Simulation summary

formula & system & theory & remark & result \\
\hline
AlH2(Me-amd)* on Al–Rh-terminated RhAl(110) & Me-amd: N,N'-dimethylacetamidinate & rev-vdW-DF2 & - & length of the C–C bond in the adsorbed state 1.49 Å; Al–H bond distance in the adsorbate 1.98 Å \\
CH3N(CH3)CH2CHN(CH3)CH3 adsorbed on the Al/Co-terminated CoAl(110) surface & - & rev-vdW-DF2 & - & length of the C–C bond in the adsorbed state 1.55 Å \\
CH3CH2CH2CH3/Ir(111) & - & rev-vdW-DF2 & - & length of the C–C bond in the adsorbed state 1.52 Å \\
Ru(Me-amd)2(CO)2 adsorbed on Ru(0001) precovered with 5.0 H per nm² & 1.59 nm² cell, Me-amd: N,N'-dimethylacetamidinate & rev-vdW-DF2 & the search may have missed a lower arrangement of the layer & length of the C–C bond in the adsorbed state 1.50 Å; Ru–C bond distance in the adsorbate 2.06 Å; C–O bond distance in the adsorbate 1.26 Å \\
cyclic CH2CH2CH2CH2CH2CH2 adsorbed on Si-terminated Mo3Si(110) & - & rev-vdW-DF2 & - & length of the C–C bond in the adsorbed state 1.53 Å \\
ring species CH2CH2CH2CH2CH2CH2 adsorbed on TiSi(210) with Si as the outermost layer (b axis shortest, a axis longest) & - & rev-vdW-DF2 & - & length of the C–C bond in the adsorbed state 1.53 Å \\
CH3CH(CH3)CH3 adsorbed on Al-terminated RuAl(100) & - & rev-vdW-DF2 & - & length of the C–C bond in the adsorbed state 1.53 Å \\
CH3CH(CH3)CH3 adsorbate on γ-phase TiAl(110) with Al termination & - & rev-vdW-DF2 & - & length of the C–C bond in the adsorbed state 1.53 Å \\
Ti(N(CH3)2)2(C2H4)Cl adsorbed on Al-terminated Al3Ti(110) & - & rev-vdW-DF2 & - & length of the C–C bond in the adsorbed state 1.47 Å; maximum Ti-N bond length within the adsorbate 2.31 Å; maximum C-N bond length within the adsorbate 1.48 Å; Ti–Cl bond distance in the adsorbate 2.46 Å \\
CH3CH2CH3/t-WSi2(112) (Si-terminated) & - & rev-vdW-DF2 & - & length of the C–C bond in the adsorbed state 1.53 Å \\
Ni(CH3N(CH3)CH2CHN(CH3)CH3) adsorbed on Ni-terminated δ-Ni2Si(100) (axes b < a < c) & - & rev-vdW-DF2 & - & length of the C–C bond in the adsorbed state 1.51 Å \\
BHN(C(CH3)(NCH3))(CH3) on Cu(111) & - & rev-vdW-DF2 & - & length of the C–C bond in the adsorbed state 1.51 Å \\